DFT (PBEsol) predicts that B2CV6 (space group R-3, #148) (remark: doubtful: the cell and its end members may not have kept one structure) has a mixing energy relative to CV2 and BV2 in the P-3m1 structure of 4.576 meV/atom.